Computed values

Task: estimate the rev-vdW-DF2//r2SCAN+rVV10 result for the reaction Al* + 3 F* + 2 Hacac(g) → Al vacancy + AlF(acac)2(g) + 2 HF(g) at a top Al atom (originally bonded to 5 F) on (11-20)-oriented α-AlF3 (surface area of 1.39 nm² per cell) (remark: r2SCAN+rVV10 missed its lab check on which materials etch).
Answer: total reaction energy per atom removed 2.66 eV

Task: estimate the HSE06-D3(BJ)//r2SCAN+rVV10 result for the reaction Zr* + 4 F* + 4 HBr(g) → Zr vacancy + ZrBr4(g) + 4 HF(g) at a top Zr atom (originally bonded to 6 F) on β-ZrF4 (100) facet (surface area of 1.54 nm² per cell) (remark: r2SCAN+rVV10 missed its lab check on which materials etch).
Answer: total reaction energy per atom removed 3.50 eV

Task: estimate the ωB97M-V//r2SCAN+rVV10 result for the reaction Al* + 3 F* + SiBr4(g) → Al vacancy + AlF2Br(g) + SiFBr3(g) at a top Al atom (originally bonded to 3 O and 3 F) on fluorinated α-Al2O3(0001), with 15.3 F per nm² (1.37 nm² cell) (remark: r2SCAN+rVV10 missed its lab check on which materials etch).
Answer: total reaction energy per atom removed 4.35 eV

Task: estimate the RPBE//r2SCAN+rVV10 result for the reaction Hf* + 4 Cl* + iPrOH(g) → Hf vacancy + HfCl3(OiPr)(g) + HCl(g) at a top Hf atom (originally bonded to 4 O and 3 Cl) on chlorine-terminated m-HfO2(-111) with a Cl surface density of 9.2 nm⁻² (surface area of 1.31 nm² per cell) (remark: r2SCAN+rVV10 missed its lab check on which materials etch; includes the strain of a crowded layer; may include a rearrangement of the surface).
Answer: total reaction energy per atom removed -2.37 eV